Computed values

Compound; Symmetry; Case; Method; Remark; Result
wurtzite AlN co-doped with Ca (8.33% of cation sites) and Sn (8.33% of cation sites); -; stress-free, one quasi-random Al40Ca4Sn4N48 cell, uniform polarization reversal through the layered hexagonal structure; GGA-PBEsol; "the same calculation in r2SCAN+rVV10 missed its lab check; real films switch at far lower fields"; "E_c (intrinsic, max. path slope, forward) 25.0 MV/cm; backward-switching intrinsic E_c, from the steepest gradient of the energy–polarization path 24.0 MV/cm"
chlorine transfer to the surface (SiCl₂* → SiCl* + Cl*) on Si-terminated Mo₃Si(110) with an initial Si adatom density of 14.8 nm⁻²; -; 1.35 nm² cell; optB88-vdW//rev-vdW-DF2; "the same calculation in rev-vdW-DF2 missed its lab check on clean surfaces' barriers; the layer has a lower arrangement that the search missed"; "saddle-point energy with respect to the gaseous reactant -1.33 eV; change in transition-state energy from the clean surface, with both energies relative to the gas 0.56 eV"
O-for-N substitution at a dangling-bond N back-bonded to two Si, near the Si₃N₄/Al₀.₂₅Ga₀.₇₅N interface on the polar faces; -; 1.8 Å into the amorphous Si3N4 from interface 2, the N face, (000-1), of Al0.25Ga0.75N against Si3N4; HISS; "one site in one model; not checked against measurements"; reaction energy for passivation exchanging atoms with gas-phase O₂ and N₂, Fermi level at mid-gap of Al₀.₂₅Ga₀.₇₅N, exothermic negative -4.45 eV
α-Si3N4; P31c; Gd on Si's site, on the 6c site with 4 N neighbours at a mean 1.74 Å; HSE06; -; "shortest Gd–N bond length, q = -5 2.15 Å; Gd dopant offset from the lattice site at q = -5 0.93 Å"
zircon-type hafnium silicate; -; Sn replacing Hf (Sn(Hf)), charge +1, spin 1/2, about C1 symmetry, nucleus: O with 1 Si at 1.66 Å and 1 Hf at 2.12 Å, with the most spin; HSE06; -; "¹⁷O principal hyperfine coupling constant (smallest in magnitude) 36.4 MHz; oxygen-17 hyperfine interaction tensor eigenvalue with the middle absolute value 37.4 MHz; ¹⁷O principal hyperfine coupling constant (largest in magnitude) -245 MHz; core contribution to the ¹⁷O Fermi contact term 79.2 MHz"
gaseous MoO2Cl2(AsH3); -; name: (arsine)dichlorodioxomolybdenum; binary-encounter-Bethe (BEB) theory on G0W0 levels//ωB97X-D3(BJ); not checked against measurements; "Maxwellian EII rate coefficient at kT_e = 2 eV 3.2e-16 m³/s; Maxwellian EII rate coefficient at kT_e = 3 eV 3.1e-15 m³/s; Maxwellian EII rate coefficient at kT_e = 5 eV 2.3e-14 m³/s; Maxwellian EII rate coefficient at kT_e = 10 eV 1.3e-13 m³/s"
GaF3(01-12) at its fivefold site; -; reaction Ga* + F* + Hacnac(g) → Ga(acnac)* + HF(g) (acnac = 4-iminopent-2-en-2-olate) at a top Ga atom (originally bonded to 5 F), 2.01 nm² cell; rev-vdW-DF2//r2SCAN+rVV10; not checked against measurements; energy of reaction for ligand uptake -1.17 eV
monoclinic hafnium oxide; -; H in an interstitial position adjacent to Sc replacing Hf (Hᵢ–Sc(Hf)), charge +1, spin 1/2, about C1 symmetry; HSE06; -; "spin population summed over all H atoms 0.00 electrons; spin population summed over all Hf atoms -0.03 electrons; spin population summed over all O atoms 1.04 electrons; spin population summed over all Sc atoms -0.01 electrons"
a single Mo adatom on two layers of pseudomorphic Ag on Pt(111); -; -; GGA-PBEsol; "not checked against measurements; the added element's arrangement is assumed"; surface migration energy by the hopping mechanism, easiest direction 0.021 eV
vacuum-separated HfO₂ (001) slab containing 6 cation layers and constructed from the monoclinic structure (space group P21/c); -; 2×1 cell, bare, doped with 2 Sc for Hf and 1 O vacancy per 53 Å² cell, dopants in the middle layers; r2SCAN+rVV10; not checked against measurements; "mean Δ bond vector, doped vs undoped, cation layer 1 from the surface, symmetrized over both faces 0.04 Å; mean Δ bond vector, doped vs undoped, cation layer 2 from the surface, symmetrized over both faces 0.13 Å; mean Δ bond vector, doped vs undoped, cation layer 3 from the surface, symmetrized over both faces 0.19 Å"
amorphous In-Ga-Zn-O (In:Ga:Zn = 5:1:3); -; "In atom (bonded to 5 O; to 6 O without the defect; 2.29 Å from the defect) at an O vacancy holding one H (charge +1; as H on metal; the missing O was bonded to 1 In, 1 Ga and 1 Zn; nearest metals Ga at 1.7 Å, Zn at 1.8 Å, In at 2.3 Å, Zn at 3.4 Å and In at 3.5 Å)"; LAK on r2SCAN geometries; "such values missed their lab check, which had only other elements; a learned potential made the glass"; indium-115 quadrupolar coupling C_Q 265 MHz
substitutional In on the Pd site in amorphous Pd₈₀Si₂₀; -; mean over sites; RPBE on r2SCAN geometries; "not checked against measurements; a learned potential made the glass"; substitutional energy with respect to bulk indium and bulk palladium -0.05 eV
AlN (P63mc) at a doping level of 1.3×10²¹ cm⁻³ (2.78% substitution of Al by Pb); -; periodic array of neutral dopants, at the undoped r2SCAN lattice, no spin-orbit coupling; TASK on r2SCAN geometries; not checked against measurements; "calculated VBM-referenced mean energy of the in-gap impurity band (IB) for majority spin 2.82 eV; calculated lowest energy of the dopant-induced majority-spin band in the gap, referenced to the top of the valence band 2.65 eV; calculated top of the majority-spin in-gap impurity band relative to the VBM 2.91 eV; electron filling of the in-gap majority-spin dopant band 100 %; dopant (Pb) contribution to the spin-majority defect band in the gap 35 %; weight of the majority-spin in-gap impurity band on the neighbors of Pb 54 %"
bare (001) surface of C54-TiSi₂; -; "surface Ti atom (bonded to 8 Si, and to Br of the adsorbate; 0.1 Å above the adsorbate-free surface's top heavy atom; one of 2 alike) beside reacted SiBr4 (split into Br2Si (on Si and Ti) and 2 × Br (on Ti)), coverage 0.64 per nm²"; r2SCAN ΔSCF on r2SCAN+rVV10 geometries; "its lab check passed, but had no case like this; the thin slab distorts; the surface is metastable, as it has a lower form; its calibration, in a metal, may not carry over; other products may be lower"; Ti 2p3/2 binding energy (referenced to the Fermi level, calibrated to one measured line) 454.14 eV
amorphous ternary oxide containing indium and zinc in a mole ratio of 1 to 3; -; "O atom (of a hydroxyl; neighbours Zn at 1.94 Å (which has 4 O), Zn at 2.14 Å (5 O), In at 2.45 Å (4 O); H at 0.977 Å; 0.98 Å from the defect) at interstitial H (charge -1; as a hydroxyl; nearest metals Zn at 2.4 Å, Zn at 2.9 Å, In at 2.9 Å, Zn at 2.9 Å and In at 3.0 Å)"; HSE06 on r2SCAN geometries; "such values missed their lab check; a learned potential made the glass; it may ionize in a larger cell; metals trap two of the electrons, and in HSE06 such forms are almost never as stable as charge +1; includes a lasting rearrangement of the glass"; "¹⁷O C_Q -5.96 MHz; η (EFG) 0.32"
bare (100)-oriented germanium surface with asymmetric dimers in a primitive (2×2) pattern; -; C atom (bonded to 2 O and C) of intact adsorbed EtCOOH, coverage 0.78 per nm²; r2SCAN ΔSCF on r2SCAN+rVV10 geometries; "not checked against measurements; less sure, as electrons probably drifted into a level that the hole pulls down"; "C 1s CLS vs. C bonded to 2 O and C in gas-phase propionic acid -1.77 eV; final-state (screening) part of the C 1s shift (relative to C bonded to 2 O and C in gaseous EtCOOH) -3.66 eV"
elementary step HF* → F* + H* over the Si-terminated (021) surface of ZrSi₂ (cell axes c < a < b); -; -; r2SCAN+rVV10//rev-vdW-DF2; not checked against measurements; reaction energy relative to isolated adsorbed species, without coadsorbate interactions -1.78 eV
amorphous As2Se3; -; one CH4 molecule, at one cell's bottleneck, in a ring of 6 As and 5 Se atoms, centred 2.08 Å from the nearest atom of the undisturbed glass, closest contact H to As 2.60 Å, at the transition state; r2SCAN+rVV10; "a learned potential made the glass; one of the path's saddles is unconfirmed, so the barrier may be too low; a lower path may be missing"; "13th highest harmonic frequency of the guest (host atoms fixed) 260 1/cm; 14th highest harmonic frequency of the guest (host atoms fixed) 190 1/cm"
amorphous In-Ga-Zn oxide (In:Ga:Zn = 3:2:1); -; "Ga atom (bonded to 4 O; 3.33 Å from the defect) at interstitial H (charge +1; as a hydroxyl; nearest metals In at 2.5 Å, In at 2.5 Å, In at 2.6 Å, In at 3.1 Å and Ga at 3.3 Å)"; HSE06 on r2SCAN geometries; "such values missed their lab check; a learned potential made the glass"; ⁷¹Ga quadrupolar coupling constant C_Q 23.7 MHz
h-boron nitride; P6₃/mmc; C replacing N adjacent to C replacing B (C(N)–C(B)), at the measured lattice, charge 0, atom: B with 2 N at 1.44 to 1.45 Å and 1 C at 1.50 Å, 1.5 Å from the defect; HSE06 ΔSCF on r2SCAN geometries; such values missed their lab check, which had only other elements; B 1s core-level binding energy shift from the defect-free crystal -1.20 eV
reaction NH₃* + O* → NH₂* + OH* on the Rh(100) surface; -; -; non-spin-polarized r2SCAN+rVV10//rev-vdW-DF2; "the same calculation in rev-vdW-DF2 missed its lab check; these minima needn't be the lowest"; "forward activation energy from the local minimum immediately preceding the transition state 0.506 eV; E_TS − E(local minimum just after the TS) 0.005 eV"
loss of one I atom from adsorbed AlH₂I to the surface, forming AlH₂* and I*, on Al-terminated Ni₂Al₃(10-11); -; -; r2SCAN+rVV10//rev-vdW-DF2; the same calculation in rev-vdW-DF2 missed its lab check; "activation energy from the adsorbed reactant 0.16 eV; saddle-point energy with respect to the gaseous reactant -2.51 eV"
amorphous ternary oxide containing indium and gallium in a mole ratio of 1 to 2; -; "O atom (bonded to 3 Ga; 2.59 Å from the defect) at interstitial H (charge -1; as H on metal; nearest metals Ga at 1.8 Å, In at 2.0 Å, In at 2.7 Å, Ga at 3.2 Å and In at 3.4 Å)"; r²SCAN; "such values missed their lab check; a learned potential made the glass; usually not the lowest form at this charge"; "¹⁷O C_Q 4.44 MHz; η (EFG) 0.71"
O interstitial near the interfaces of Hf₀.₅Zr₀.₅O₂ on SiO₂ on Si(001); -; 0.9 Å into the amorphous SiO2 from interface 1, the upper (001) face of Si against SiO2, bonded to 2 Si at charge +1, bonded to 2 Si at charge -2; HSE06; "one site in one model; one charge is only metastable; its rebonding leaves an atom further out short of a bond; the defect moves or rebonds away from this site; not converged with the cell's size; its depth differs with its charge; this method missed its lab check; includes rebonding"; ΔQ between the relaxed geometries of charge states +1 and -2 24.5 amu^½ Å
Na₂Si₂O₅ (amorphous); -; reaction Na-O + NH3 → Na-NH2 + H-O of one molecule with one Na-O bond, at one 2.2 Å bond picked for a low transition state and for a low product, with the attacked Na bonded to 3 O, and the leaving O to 1 Si and 2 Na at angles of 87° and 145° to the bond, with the molecule beside it, before it reacts; r2SCAN+rVV10; "a learned potential made the glass; other bonds change too"; "partial charge of the attacked sodium from Bader analysis 0.89 e; partial charge (Bader) on the leaving O -1.59 e; net atomic charge of the molecule's N from Bader analysis -1.37 e; QTAIM charge of the transferred H atom 0.49 e"
hydroxylated α-Al2O3(0001), with 15.3 bridging OH per nm²; -; band of the symmetric C-H stretch of CH3 bonded to Si (2 modes per cell) at the reacting site before the step O-H* + O-SiMe2(NMe2)* → (O)2SiMe2* + HNMe2 (earlier: SiMe2(NMe2)2 binds at O-H and loses NMe2 as HNMe2), 1.4 nm² cell; r2SCAN+rVV10; not checked against measurements; integrated IR absorption intensity per cell, polarised along the surface normal 6.1 km/mol
ZnTe (zinc telluride); -; Pd in an interstitial position (Pdᵢ); r2SCAN+rVV10; -; "Bader charge on Pd for defect charge state q = +1 -0.11 e; Bader charge on Pd for defect charge state q = 0 -0.31 e"
pristine rutile SnO₂(110); -; recoil ejection of O from the surface, kick 50° from the outward normal at a random open azimuth to the O atom, which has 2 O-Sn bonds to the surface and is outermost, 1.29 nm² cell at 0 K, one trajectory after a recoil of 7.515 eV; r2SCAN molecular dynamics; -; "O kinetic energy perpendicular to the surface at 9.06 fs 2.15 eV; O kinetic energy perpendicular to the surface at 20.76 fs 1.02 eV; O kinetic energy perpendicular to the surface at 39.56 fs 0.42 eV; O kinetic energy perpendicular to the surface at 63.69 fs 0.29 eV; O kinetic energy perpendicular to the surface at 93.25 fs 0.21 eV"
interstitial Si near the interface of Si4O5N2 on Si(001); -; 4.4 Å into the amorphous Si4O5N2 from interface 1, bonded to 1 N + 1 O at charge +2, bonded to 1 H + 1 N + 1 O + 1 Si at charge 0, Fermi level at the VBM of Si, against Si; HSE06; "one site in one model; the defect moves or rebonds away from this site; not checked against measurements"; defect formation energy in charge state 0 1.30 eV
amorphous ternary oxide containing indium and zinc in a mole ratio of 1 to 5; -; "O atom (bonded to 1 In and 3 Zn; 3.78 Å from the defect) at interstitial H (charge +1; as a hydroxyl; nearest metals Zn at 2.3 Å, Zn at 2.3 Å, Zn at 2.6 Å, Zn at 2.6 Å and Zn at 2.7 Å)"; HSE06 on r2SCAN geometries; "such values missed their lab check; a learned potential made the glass"; ¹⁷O C_Q 2.12 MHz
Ti(CH3)Cl3 adsorbed on Al-terminated γ-TiAl(110) precovered with 17.5 Al per nm²; -; 1.37 nm² cell; rev-vdW-DF2; this method missed its lab check on clean surfaces; chemisorption or physisorption energy (negative if bound) -0.46 eV
GaN (gallium nitride); -; Mn replacing Ga adjacent to F replacing N (Mn(Ga)–F(N)), net spin 4 μB at charge 0 and 5 μB at charge -1; HISS; "one charge is never the lowest (negative U); may be a broken-symmetry spin state; it has rearranged away from the named sites; such values missed their lab check"; "vertical photoionization energy for electron emission from charge state -1 2.10 eV; vertical emission energy for recombination of a valence band hole with the defect in charge state -1 1.96 eV"